Relaxed structures from a DFT study of Sc on Si's site at the Si core of the basal 90° Shockley partial in SiC (P63mc)

They can include metastable forms and reference structures, such as a clean host or a free molecule. Learned potentials proposed many of the starting structures, and made any amorphous part.

The defect in the dipole's cell (C448ScSi447, charge -1), relaxed in r2SCAN:
896
Lattice="19.5527 -20.1928 -1.5565 17.7566 20.1928 1.5522 0 0 12.3107" pbc="T T T"
Si 8.976 -2.386 -0.186
C 8.891 -5.503 -0.065
C 17.582 -17.966 -0.017
Si 19.37 -17.343 -0.012
C 19.455 -15.449 -0.013
Si 15.935 -14.799 -0.015
Si 21.242 -14.824 -0.013
C 15.969 -12.906 -0.014
C 21.284 -12.921 -0.014
Si 14.203 -12.279 -0.016
Si 19.511 -12.288 -0.013
Si 24.853 -12.309 -0.02
C 14.204 -10.403 -0.015
C 19.521 -10.395 -0.012
C 24.866 -10.399 -0.014
Si 12.429 -9.793 -0.018
Si 17.742 -9.766 -0.013
Si 23.084 -9.755 -0.012
Si 28.434 -9.762 -0.015
C 12.412 -7.917 -0.021
C 17.722 -7.873 -0.011
C 23.076 -7.847 -0.008
C 28.445 -7.835 -0.008
Si 8.884 -7.353 -0.037
Si 14.172 -7.284 -0.014
Si 19.491 -7.24 -0.009
Si 24.858 -7.2 -0.006
Si 30.238 -7.209 -0.014
C 14.131 -5.406 -0.009
C 19.438 -5.35 -0.006
C 24.829 -5.295 0.001
C 30.268 -5.297 -0.015
Si 10.646 -4.887 -0.02
Si 5.411 -4.812 -0.023
Si 15.876 -4.749 -0.006
Si 21.204 -4.703 -0.006
Si 32.088 -4.693 -0.009
Si 26.624 -4.641 0.045
C 10.654 -3.056 -0.01
C 5.494 -2.925 -0.02
C 15.774 -2.857 0.002
C 21.085 -2.808 -0.008
C 32.178 -2.794 -0.013
Si 13.99 -2.254 0.003
Si 3.793 -2.237 0.009
Si 19.266 -2.195 -0.003
Si 24.661 -2.102 0.024
Si 30.391 -2.111 -0.019
C 13.784 -0.367 0.028
C 19.047 -0.311 -0.001
C 36.015 -0.304 -0.01
C 24.199 -0.25 -0.005
C 26.567 -2.74 0.124
C 4.059 -0.345 0.069
Si 5.934 0.244 0.121
Si 11.991 0.228 0.071
Si 27.155 0.525 0.414
Si 9.406 0.204 1.201
C 8.074 -3.027 1.362
Si 25.059 0.549 1.444
C 8.967 2.095 1.412
C 20.236 -17.98 1.53
C 22.121 -15.465 1.528
C 16.806 -15.433 1.524
Si 23.919 -14.85 1.521
Si 18.583 -14.809 1.525
C 13.324 -12.884 1.524
C 18.623 -12.912 1.525
C 23.954 -12.939 1.521
Si 16.855 -12.283 1.524
Si 22.178 -12.295 1.525
C 11.549 -10.41 1.522
C 16.86 -10.398 1.525
C 22.191 -10.395 1.527
C 27.541 -10.411 1.523
Si 9.773 -9.806 1.519
Si 15.084 -9.778 1.524
Si 20.408 -9.761 1.528
Si 25.761 -9.755 1.526
C 9.766 -7.94 1.508
C 15.064 -7.894 1.524
C 20.392 -7.862 1.53
C 25.764 -7.836 1.532
Si 11.531 -7.326 1.523
Si 16.825 -7.257 1.528
Si 22.168 -7.224 1.531
Si 27.554 -7.195 1.54
C 6.258 -5.454 1.514
C 11.51 -5.464 1.528
C 16.773 -5.371 1.532
C 22.119 -5.33 1.534
Si 8.031 -4.877 1.456
Si 13.243 -4.788 1.529
Si 18.528 -4.725 1.533
Si 23.894 -4.673 1.536
Si 29.391 -4.662 1.538
C 2.894 -2.87 1.54
C 13.169 -2.896 1.542
C 18.412 -2.832 1.537
C 23.77 -2.781 1.539
C 29.464 -2.769 1.541
Si 6.375 -2.358 1.525
Si 11.398 -2.311 1.525
Si 16.611 -2.216 1.543
Si 21.936 -2.171 1.537
Si 33.126 -2.174 1.528
C 1.352 -0.317 1.547
C 21.663 -0.291 1.541
C 33.38 -0.284 1.504
Si 19.879 0.33 1.546
Si 35.17 0.334 1.524
Si 29.941 0.384 1.521
C 3.355 2.195 1.549
C 19.714 2.223 1.544
Si 5.182 2.797 1.543
Si 10.752 2.757 1.515
Si 16.151 2.822 1.546
Si 21.459 2.87 1.542
Si 31.853 2.887 1.537
C 5.249 4.698 1.534
C 10.687 4.659 1.531
C 16.065 4.712 1.542
C 21.388 4.755 1.545
C 31.918 4.777 1.538
Si 7.056 5.308 1.508
Si 12.468 5.315 1.539
Si 17.835 5.356 1.542
Si 23.14 5.41 1.547
Si 28.42 5.454 1.54
C 7.077 7.229 1.527
C 12.443 7.225 1.541
C 17.796 7.251 1.542
C 23.113 7.289 1.544
C 28.423 7.323 1.538
Si 10.654 7.853 1.538
Si 16.012 7.87 1.543
Si 21.339 7.89 1.542
Si 26.648 7.918 1.542
C 10.659 9.769 1.543
C 16.007 9.764 1.544
C 21.327 9.768 1.541
C 26.644 9.78 1.535
Si 14.23 10.401 1.544
Si 19.557 10.398 1.542
Si 24.867 10.385 1.537
C 14.254 12.306 1.548
C 19.573 12.288 1.544
C 24.867 12.253 1.533
Si 16.042 12.929 1.547
Si 21.348 12.9 1.541
C 16.1 14.822 1.549
C 21.392 14.782 1.542
Si 17.895 15.45 1.549
C 27.565 -5.287 1.556
Si 27.668 -2.103 1.613
C 11.156 -0.421 1.592
C 16.389 -0.331 1.56
Si 3.155 0.303 1.565
Si 14.569 0.284 1.584
C 14.379 2.177 1.55
C 30.08 2.283 1.55
C 24.891 2.405 1.557
Si 26.651 2.992 1.59
C 26.657 4.852 1.567
C 18.011 17.346 1.554
Si 16.26 17.994 1.551
C 28.173 -0.252 1.747
C 6.748 -0.522 1.757
C 8.279 -0.527 2.471
Si 8.81 -2.358 2.905
Si 8.884 -7.34 3.043
C 8.88 -5.479 3.018
Si 10.62 -4.832 3.048
Si 24.673 -2.114 3.047
C 24.354 -0.236 3.013
C 30.828 -0.249 3.018
Si 7.941 2.719 2.971
C 7.954 4.641 3.026
C 17.582 -17.964 3.062
Si 19.368 -17.341 3.066
C 19.454 -15.447 3.065
Si 15.947 -14.784 3.064
Si 21.241 -14.822 3.065
C 15.976 -12.898 3.064
C 21.282 -12.92 3.064
Si 14.206 -12.28 3.065
Si 19.51 -12.288 3.065
Si 24.855 -12.311 3.058
C 14.207 -10.405 3.064
C 19.52 -10.396 3.066
C 24.867 -10.4 3.065
Si 12.432 -9.796 3.061
Si 17.741 -9.768 3.066
Si 23.085 -9.756 3.066
Si 28.435 -9.763 3.066
C 12.419 -7.926 3.057
C 17.72 -7.874 3.067
C 23.077 -7.846 3.069
C 28.447 -7.84 3.078
Si 14.174 -7.285 3.062
Si 19.489 -7.241 3.069
Si 24.86 -7.199 3.07
Si 30.239 -7.208 3.079
C 14.134 -5.407 3.064
C 19.435 -5.352 3.072
C 24.832 -5.291 3.072
C 30.269 -5.293 3.09
Si 5.411 -4.817 3.064
Si 15.875 -4.747 3.071
Si 21.2 -4.706 3.073
Si 32.094 -4.697 3.077
Si 26.625 -4.623 3.076
C 5.499 -2.939 3.072
C 10.577 -2.937 3.056
C 15.771 -2.853 3.079
C 21.077 -2.814 3.076
C 32.192 -2.804 3.08
C 26.568 -2.693 3.077
Si 3.788 -2.247 3.079
Si 13.981 -2.248 3.086
Si 19.262 -2.197 3.078
Si 30.419 -2.11 3.075
C 13.698 -0.366 3.141
C 3.976 -0.349 3.108
C 19.037 -0.314 3.081
C 36.021 -0.303 3.071
Si 5.768 0.241 3.145
Si 0.513 0.321 3.09
Si 17.242 0.312 3.09
Si 22.529 0.361 3.055
Si 32.574 0.357 3.05
C 6.069 2.131 3.066
C 11.661 2.119 3.086
C 17.064 2.205 3.084
C 22.339 2.252 3.083
C 32.713 2.254 3.071
C 27.523 2.377 3.134
Si 2.488 2.831 3.091
Si 13.451 2.782 3.09
Si 18.819 2.845 3.081
Si 24.054 2.942 3.099
Si 34.485 2.868 3.073
Si 29.275 2.995 3.082
C 13.375 4.68 3.081
C 18.735 4.732 3.081
C 24.019 4.814 3.098
C 29.296 4.851 3.076
Si 9.758 5.279 3.065
Si 15.156 5.335 3.082
Si 20.495 5.377 3.082
Si 31.066 5.432 3.076
Si 25.775 5.452 3.096
C 9.758 7.206 3.075
C 15.121 7.238 3.082
C 20.459 7.266 3.081
C 25.764 7.319 3.084
Si 7.978 7.863 3.07
Si 13.333 7.86 3.082
Si 18.681 7.88 3.081
Si 23.99 7.908 3.082
Si 29.308 7.917 3.077
C 13.333 9.765 3.084
C 18.671 9.766 3.081
C 23.982 9.775 3.077
Si 11.554 10.417 3.083
Si 16.899 10.399 3.082
Si 22.21 10.393 3.079
C 11.572 12.339 3.088
C 16.921 12.297 3.084
C 22.217 12.273 3.079
Si 13.369 12.949 3.086
Si 18.701 12.919 3.083
Si 23.991 12.87 3.072
C 13.418 14.847 3.088
C 18.757 14.808 3.086
Si 20.542 15.428 3.083
Si 15.227 15.466 3.088
C 15.339 17.363 3.09
Si 18.916 17.98 3.093
Si 11.82 0.219 3.187
Si 27.874 0.562 3.434
Si 8.341 0.213 4.293
C 8.06 -3.006 4.495
Si 29.983 0.534 4.48
C 8.796 2.081 4.502
C 20.233 -17.978 4.606
Si 22.037 -17.359 4.61
C 22.119 -15.464 4.603
C 16.806 -15.433 4.602
Si 18.583 -14.81 4.605
Si 23.918 -14.849 4.596
C 13.321 -12.89 4.603
C 18.623 -12.912 4.604
C 23.953 -12.938 4.597
Si 16.855 -12.283 4.605
Si 22.178 -12.295 4.602
C 11.549 -10.409 4.599
C 16.86 -10.398 4.605
C 22.191 -10.394 4.605
C 27.539 -10.412 4.601
Si 9.773 -9.808 4.595
Si 15.084 -9.776 4.603
Si 20.409 -9.761 4.605
Si 25.761 -9.754 4.604
C 9.767 -7.943 4.582
C 15.063 -7.891 4.603
C 20.393 -7.86 4.607
C 25.763 -7.832 4.609
Si 11.529 -7.324 4.587
Si 16.824 -7.257 4.606
Si 22.171 -7.221 4.608
Si 27.549 -7.181 4.613
C 6.259 -5.461 4.596
C 11.509 -5.458 4.581
C 16.772 -5.371 4.61
C 22.125 -5.325 4.611
C 27.54 -5.252 4.624
Si 8.023 -4.868 4.555
Si 13.25 -4.799 4.603
Si 18.527 -4.725 4.612
Si 23.905 -4.667 4.61
Si 29.343 -4.602 4.614
C 2.896 -2.865 4.62
C 13.183 -2.918 4.614
C 18.41 -2.833 4.617
C 23.805 -2.764 4.605
C 29.341 -2.625 4.61
Si 11.416 -2.365 4.626
Si 6.379 -2.299 4.608
Si 16.611 -2.217 4.619
Si 21.948 -2.169 4.609
Si 33.141 -2.174 4.608
C 1.367 -0.317 4.641
C 16.401 -0.331 4.628
C 21.685 -0.29 4.594
C 33.396 -0.285 4.593
Si 14.594 0.286 4.642
Si 19.887 0.329 4.61
Si 35.177 0.335 4.609
Si 25.086 0.397 4.583
C 3.369 2.189 4.633
C 14.395 2.18 4.624
C 19.711 2.222 4.619
C 24.943 2.297 4.623
C 30.142 2.391 4.612
Si 10.682 2.684 4.599
Si 5.202 2.783 4.627
Si 16.158 2.825 4.622
Si 21.454 2.868 4.619
Si 31.892 2.933 4.613
C 10.654 4.619 4.61
C 5.256 4.688 4.615
C 16.069 4.714 4.62
C 21.385 4.755 4.62
C 26.653 4.846 4.633
C 31.94 4.808 4.614
Si 7.063 5.295 4.588
Si 12.451 5.295 4.617
Si 17.838 5.357 4.62
Si 23.133 5.424 4.624
Si 28.42 5.448 4.623
C 7.08 7.221 4.604
C 12.435 7.214 4.618
C 17.797 7.252 4.62
C 23.109 7.299 4.62
C 28.422 7.319 4.618
Si 10.653 7.853 4.615
Si 16.013 7.87 4.62
Si 21.336 7.894 4.62
Si 26.648 7.92 4.618
C 10.659 9.768 4.62
C 16.007 9.764 4.621
C 21.325 9.771 4.618
C 26.643 9.78 4.611
Si 14.231 10.403 4.621
Si 19.556 10.398 4.62
Si 24.868 10.387 4.614
C 14.255 12.308 4.624
C 19.572 12.288 4.622
C 24.868 12.258 4.61
Si 16.043 12.93 4.624
Si 21.347 12.9 4.619
C 16.101 14.823 4.626
C 21.391 14.78 4.62
Si 17.896 15.451 4.626
C 18.013 17.348 4.631
Si 16.263 17.994 4.629
Si 27.369 -2.055 4.663
C 6.596 -0.402 4.687
C 26.832 -0.227 4.728
Si 3.183 0.298 4.666
Si 26.658 2.984 4.653
C 11.025 -0.535 4.836
C 9.483 -0.555 5.513
Si 8.976 -2.387 5.97
C 30.741 -0.217 6.047
C 17.58 -17.966 6.14
Si 19.368 -17.343 6.145
C 19.455 -15.449 6.144
Si 15.934 -14.8 6.141
Si 21.242 -14.824 6.143
C 15.969 -12.906 6.141
C 21.283 -12.921 6.142
Si 14.204 -12.278 6.141
Si 19.511 -12.288 6.143
Si 24.853 -12.309 6.136
C 14.204 -10.402 6.14
C 19.521 -10.395 6.144
C 24.866 -10.398 6.142
Si 12.429 -9.793 6.139
Si 17.742 -9.766 6.144
Si 23.084 -9.755 6.144
Si 28.434 -9.761 6.141
C 12.412 -7.917 6.134
C 17.721 -7.873 6.145
C 23.076 -7.846 6.147
C 28.445 -7.834 6.148
Si 8.884 -7.353 6.118
Si 14.172 -7.284 6.142
Si 19.491 -7.24 6.147
Si 24.858 -7.198 6.149
Si 30.239 -7.208 6.139
C 8.891 -5.503 6.091
C 14.131 -5.406 6.146
C 19.438 -5.35 6.15
C 30.27 -5.298 6.134
Si 10.646 -4.888 6.135
Si 5.411 -4.812 6.133
Si 15.876 -4.749 6.15
Si 32.089 -4.69 6.144
C 10.654 -3.056 6.146
C 5.494 -2.925 6.136
C 32.18 -2.79 6.135
Si 30.392 -2.097 6.13
C 24.248 -0.253 6.119
Si 22.495 0.355 6.141
Si 32.539 0.368 6.109
C 11.687 2.12 6.142
C 32.709 2.258 6.148
Si 7.952 2.723 6.09
Si 24.058 2.943 6.149
C 7.957 4.645 6.125
Si 9.758 5.282 6.145
Si 7.978 7.862 6.147
C 24.828 -5.291 6.154
Si 21.204 -4.704 6.15
Si 26.619 -4.627 6.178
C 15.774 -2.857 6.158
C 21.086 -2.809 6.151
C 26.554 -2.711 6.22
Si 13.989 -2.255 6.159
Si 3.793 -2.237 6.165
Si 19.267 -2.196 6.155
Si 24.648 -2.114 6.17
C 13.783 -0.367 6.184
C 4.059 -0.345 6.226
C 19.051 -0.312 6.16
C 36.019 -0.304 6.15
Si 11.99 0.228 6.226
Si 0.503 0.322 6.167
Si 17.239 0.311 6.17
C 6.1 2.141 6.183
C 17.063 2.204 6.164
C 22.338 2.251 6.152
C 27.499 2.374 6.192
Si 13.463 2.794 6.154
Si 18.821 2.842 6.161
Si 29.261 2.948 6.162
Si 34.484 2.868 6.154
C 13.38 4.687 6.156
C 18.736 4.731 6.16
C 24.02 4.813 6.151
C 29.289 4.824 6.159
Si 15.158 5.338 6.157
Si 20.497 5.375 6.16
Si 31.059 5.422 6.155
Si 25.774 5.46 6.164
C 9.759 7.209 6.152
C 15.123 7.239 6.158
C 20.46 7.265 6.159
C 25.763 7.325 6.155
Si 13.334 7.858 6.156
Si 18.682 7.879 6.16
Si 23.99 7.91 6.158
Si 29.308 7.918 6.155
C 13.335 9.762 6.159
C 18.671 9.766 6.16
C 23.981 9.777 6.154
Si 11.557 10.412 6.159
Si 16.898 10.399 6.16
Si 22.21 10.393 6.157
C 11.579 12.326 6.164
C 16.92 12.297 6.163
C 22.217 12.273 6.157
Si 13.373 12.947 6.165
Si 18.701 12.919 6.161
Si 23.992 12.867 6.151
C 13.425 14.844 6.168
C 18.757 14.809 6.164
Si 20.542 15.431 6.162
Si 15.231 15.465 6.166
C 15.348 17.361 6.167
Si 18.918 17.98 6.174
Si 5.934 0.244 6.277
Si 27.199 0.543 6.415
Si 9.406 0.204 7.356
C 8.074 -3.027 7.517
C 28.287 -0.374 7.469
Si 8.031 -4.877 7.611
Si 29.953 0.374 7.61
Si 25.098 0.557 7.575
C 8.967 2.095 7.568
C 20.233 -17.98 7.687
C 22.12 -15.466 7.684
C 16.803 -15.435 7.679
Si 23.919 -14.851 7.677
Si 18.58 -14.811 7.681
C 13.326 -12.885 7.679
C 18.622 -12.913 7.681
C 23.953 -12.939 7.677
Si 16.854 -12.284 7.68
Si 22.178 -12.295 7.681
C 11.549 -10.411 7.679
C 16.86 -10.399 7.681
C 22.192 -10.393 7.683
C 27.54 -10.41 7.679
Si 9.773 -9.809 7.676
Si 15.083 -9.779 7.68
Si 20.409 -9.761 7.683
Si 25.761 -9.752 7.682
C 9.765 -7.942 7.664
C 15.064 -7.894 7.68
C 20.393 -7.86 7.686
C 25.764 -7.831 7.687
Si 11.53 -7.326 7.679
Si 16.825 -7.257 7.684
Si 22.17 -7.222 7.686
Si 27.552 -7.185 7.692
C 6.258 -5.455 7.67
C 11.51 -5.464 7.683
C 16.774 -5.371 7.688
C 22.122 -5.327 7.69
C 27.563 -5.267 7.701
Si 13.243 -4.788 7.684
Si 18.529 -4.725 7.689
Si 23.898 -4.669 7.693
Si 29.402 -4.672 7.694
C 2.893 -2.87 7.696
C 13.168 -2.897 7.697
C 18.413 -2.832 7.694
C 23.781 -2.774 7.697
C 29.491 -2.798 7.69
Si 6.375 -2.358 7.681
Si 11.397 -2.311 7.681
Si 16.611 -2.217 7.699
Si 21.944 -2.17 7.694
Si 33.121 -2.172 7.683
Si 27.708 -2.111 7.659
C 11.155 -0.422 7.747
C 1.35 -0.317 7.706
C 16.389 -0.331 7.716
C 21.694 -0.288 7.694
C 33.367 -0.281 7.661
Si 3.154 0.303 7.722
Si 14.569 0.284 7.739
Si 19.894 0.33 7.7
Si 35.162 0.335 7.683
C 3.355 2.195 7.705
C 14.379 2.177 7.706
C 19.721 2.223 7.699
C 30.076 2.277 7.691
C 24.902 2.403 7.697
Si 5.182 2.797 7.699
Si 10.751 2.757 7.67
Si 16.151 2.822 7.702
Si 21.467 2.868 7.697
Si 31.848 2.886 7.69
Si 26.657 3.023 7.734
C 5.249 4.697 7.69
C 10.687 4.659 7.686
C 16.065 4.713 7.698
C 21.392 4.754 7.699
C 31.919 4.776 7.691
C 26.651 4.879 7.698
Si 7.056 5.308 7.664
Si 12.468 5.315 7.695
Si 17.836 5.356 7.698
Si 23.146 5.407 7.703
Si 28.422 5.456 7.698
C 7.077 7.229 7.683
C 12.443 7.225 7.696
C 17.796 7.252 7.698
C 23.116 7.288 7.699
C 28.425 7.325 7.693
Si 10.654 7.854 7.693
Si 16.012 7.87 7.698
Si 21.341 7.889 7.698
Si 26.649 7.915 7.697
C 10.659 9.77 7.698
C 16.007 9.764 7.699
C 21.328 9.768 7.696
C 26.643 9.779 7.69
Si 14.23 10.401 7.7
Si 19.558 10.397 7.698
Si 24.868 10.385 7.693
C 14.254 12.306 7.703
C 19.573 12.288 7.699
C 24.867 12.253 7.688
Si 16.042 12.93 7.702
Si 21.348 12.9 7.696
C 16.101 14.822 7.705
C 21.392 14.782 7.698
Si 17.895 15.45 7.705
C 18.012 17.346 7.71
Si 16.262 17.994 7.707
C 6.748 -0.522 7.913
C 8.279 -0.527 8.626
Si 8.81 -2.358 9.06
Si 7.941 2.719 9.127
C 17.572 -17.966 9.217
Si 19.362 -17.343 9.222
C 19.451 -15.449 9.22
Si 15.942 -14.789 9.219
Si 21.239 -14.823 9.22
C 15.975 -12.9 9.22
C 21.282 -12.92 9.219
Si 14.206 -12.282 9.22
Si 19.509 -12.289 9.22
Si 24.855 -12.311 9.213
C 14.206 -10.406 9.22
C 19.52 -10.396 9.222
C 24.868 -10.399 9.22
Si 12.431 -9.797 9.217
Si 17.741 -9.768 9.221
Si 23.086 -9.753 9.222
Si 28.434 -9.76 9.221
C 12.419 -7.927 9.213
C 17.721 -7.874 9.223
C 23.081 -7.841 9.225
C 28.445 -7.834 9.23
Si 8.884 -7.341 9.198
Si 14.174 -7.285 9.217
Si 19.491 -7.24 9.224
Si 24.865 -7.191 9.226
Si 30.239 -7.211 9.236
C 8.88 -5.479 9.174
C 14.134 -5.407 9.219
C 19.437 -5.35 9.228
C 24.842 -5.276 9.228
C 30.271 -5.305 9.248
Si 5.411 -4.817 9.219
Si 10.62 -4.832 9.203
Si 15.875 -4.747 9.226
Si 21.204 -4.704 9.229
Si 32.091 -4.698 9.232
Si 26.638 -4.599 9.229
C 5.499 -2.939 9.227
C 10.577 -2.937 9.211
C 15.77 -2.853 9.235
C 21.084 -2.812 9.232
C 32.188 -2.804 9.235
C 26.598 -2.641 9.221
Si 3.788 -2.247 9.235
Si 13.98 -2.248 9.241
Si 19.267 -2.197 9.233
Si 24.696 -2.105 9.206
Si 30.409 -2.116 9.23
C 19.044 -0.314 9.231
C 30.776 -0.252 9.163
C 36.008 -0.303 9.23
C 24.413 -0.224 9.18
Si 0.506 0.32 9.248
Si 17.246 0.312 9.243
Si 22.556 0.368 9.215
Si 32.53 0.356 9.208
C 6.069 2.131 9.222
C 11.661 2.119 9.241
C 17.067 2.205 9.238
C 22.348 2.252 9.238
C 32.699 2.25 9.227
Si 2.486 2.83 9.247
Si 13.451 2.782 9.245
Si 18.822 2.845 9.235
Si 34.474 2.865 9.229
Si 29.247 2.968 9.239
C 7.954 4.641 9.181
C 13.375 4.68 9.236
C 18.737 4.732 9.236
C 29.302 4.843 9.229
Si 9.758 5.279 9.22
Si 15.155 5.335 9.238
Si 20.499 5.376 9.236
Si 31.063 5.428 9.232
C 9.758 7.207 9.231
C 15.121 7.238 9.237
C 20.461 7.265 9.236
C 25.767 7.316 9.241
Si 7.978 7.863 9.225
Si 13.333 7.86 9.237
Si 18.682 7.879 9.236
Si 23.993 7.905 9.237
Si 29.309 7.914 9.233
C 13.333 9.765 9.239
C 18.672 9.766 9.237
C 23.982 9.773 9.232
Si 11.554 10.418 9.238
Si 16.899 10.399 9.238
Si 22.211 10.392 9.235
C 11.572 12.339 9.242
C 16.921 12.297 9.24
C 22.218 12.272 9.234
Si 18.701 12.919 9.239
Si 23.991 12.869 9.227
Si 13.369 12.95 9.241
C 13.417 14.848 9.243
C 18.757 14.808 9.242
Si 20.541 15.428 9.239
Si 15.225 15.468 9.243
C 15.335 17.364 9.244
Si 18.915 17.98 9.25
C 13.697 -0.366 9.296
C 3.976 -0.349 9.264
Si 5.768 0.241 9.301
Si 11.82 0.219 9.342
C 27.494 2.478 9.253
Si 24.07 2.931 9.257
C 24.027 4.806 9.252
Si 25.784 5.445 9.254
Sc 27.62 0.368 9.383
Si 8.341 0.213 10.448
Si 9.773 -9.809 10.75
C 9.767 -7.944 10.737
Si 11.529 -7.324 10.743
C 11.509 -5.458 10.736
Si 8.022 -4.868 10.71
C 8.06 -3.006 10.65
C 21.689 -0.287 10.744
Si 29.891 0.492 10.69
C 8.796 2.081 10.657
Si 7.063 5.295 10.743
C 20.231 -17.978 10.759
Si 22.036 -17.359 10.764
C 22.119 -15.464 10.757
C 16.803 -15.437 10.758
Si 18.58 -14.812 10.76
Si 23.918 -14.849 10.751
C 13.32 -12.893 10.758
C 18.622 -12.914 10.76
C 23.953 -12.938 10.752
Si 16.854 -12.284 10.759
Si 22.178 -12.294 10.757
C 11.549 -10.412 10.755
C 16.86 -10.398 10.76
C 22.192 -10.394 10.759
C 27.539 -10.412 10.756
Si 15.084 -9.777 10.758
Si 20.41 -9.76 10.76
Si 25.761 -9.752 10.759
C 15.063 -7.892 10.758
C 20.395 -7.858 10.763
C 25.763 -7.83 10.765
Si 16.825 -7.257 10.761
Si 22.173 -7.219 10.764
Si 27.547 -7.177 10.768
C 6.259 -5.461 10.751
C 16.773 -5.371 10.765
C 22.131 -5.321 10.766
C 27.539 -5.245 10.782
Si 13.249 -4.799 10.758
Si 18.528 -4.725 10.767
Si 23.912 -4.66 10.768
Si 29.347 -4.606 10.772
C 2.895 -2.865 10.775
C 13.183 -2.918 10.769
C 18.411 -2.833 10.77
C 23.82 -2.756 10.763
C 29.347 -2.644 10.775
Si 11.416 -2.365 10.781
Si 6.379 -2.299 10.763
Si 16.612 -2.217 10.773
Si 21.958 -2.166 10.765
Si 33.13 -2.176 10.764
C 6.596 -0.402 10.842
C 1.365 -0.317 10.795
C 16.402 -0.331 10.78
C 33.358 -0.285 10.755
Si 3.182 0.298 10.821
Si 14.594 0.286 10.796
Si 19.89 0.33 10.761
Si 35.154 0.335 10.767
Si 25.103 0.382 10.816
C 3.369 2.189 10.788
C 14.395 2.18 10.778
C 19.714 2.223 10.773
C 24.941 2.29 10.795
C 30.12 2.371 10.773
Si 10.682 2.684 10.754
Si 5.202 2.782 10.782
Si 16.159 2.825 10.776
Si 21.458 2.869 10.774
Si 31.868 2.919 10.769
Si 26.666 2.962 10.805
C 10.654 4.619 10.766
C 5.256 4.687 10.77
C 16.069 4.714 10.775
C 21.388 4.755 10.775
C 26.652 4.839 10.805
C 31.936 4.801 10.77
Si 12.451 5.295 10.772
Si 17.838 5.357 10.775
Si 23.139 5.42 10.779
Si 28.421 5.437 10.777
C 7.08 7.222 10.76
C 12.435 7.214 10.773
C 17.798 7.252 10.775
C 23.111 7.295 10.776
C 28.424 7.313 10.773
Si 10.652 7.854 10.77
Si 16.013 7.87 10.775
Si 21.338 7.892 10.775
Si 26.65 7.912 10.777
C 10.658 9.77 10.775
C 16.007 9.765 10.776
C 21.326 9.77 10.774
C 26.643 9.776 10.768
Si 14.23 10.404 10.777
Si 19.557 10.398 10.776
Si 24.869 10.385 10.77
C 14.254 12.309 10.779
C 19.572 12.287 10.777
C 24.868 12.257 10.765
Si 16.042 12.931 10.779
Si 21.347 12.899 10.774
C 16.1 14.824 10.781
C 21.391 14.78 10.776
Si 17.894 15.452 10.781
C 18.009 17.349 10.787
Si 16.257 17.995 10.785
Si 27.372 -2.07 10.879
C 11.025 -0.535 10.991
C 26.781 -0.33 11.16
C 9.484 -0.555 11.668
Si 7.952 2.723 12.245
C 30.695 -0.233 12.263
Si 0.5 0.322 12.319
Si 17.237 0.311 12.322
Si 22.47 0.359 12.306
Si 32.503 0.36 12.284
C 6.1 2.141 12.338
C 11.687 2.121 12.297
C 17.062 2.204 12.318
C 32.697 2.25 12.306
C 22.331 2.254 12.312
Si 13.464 2.794 12.309
Si 18.82 2.842 12.315
Si 24.056 2.942 12.312
Si 29.252 2.933 12.32
Si 34.475 2.863 12.309
C 7.958 4.645 12.281
C 13.38 4.687 12.311
C 18.736 4.731 12.314
C 24.019 4.812 12.313
C 29.286 4.815 12.319
Si 9.758 5.282 12.3
Si 15.159 5.338 12.312
Si 20.497 5.375 12.314
Si 25.778 5.446 12.329
Si 31.056 5.416 12.309
C 9.759 7.209 12.308
C 15.123 7.239 12.313
C 20.46 7.265 12.314
C 25.765 7.316 12.319
Si 7.978 7.863 12.302
Si 13.334 7.858 12.311
Si 18.682 7.879 12.314
Si 23.992 7.906 12.315
Si 29.308 7.915 12.309
C 13.335 9.762 12.314
C 18.671 9.766 12.315
C 23.982 9.774 12.31
Si 11.557 10.412 12.316
Si 16.898 10.399 12.315
Si 22.211 10.392 12.312
C 11.578 12.324 12.322
C 16.92 12.297 12.317
C 22.218 12.272 12.312
Si 13.372 12.946 12.321
Si 18.701 12.919 12.316
Si 23.992 12.866 12.306
C 13.423 14.843 12.324
C 18.757 14.809 12.319
Si 20.541 15.431 12.317
Si 15.228 15.466 12.322
C 15.341 17.362 12.324
Si 18.917 17.98 12.329
C 27.496 2.348 12.38
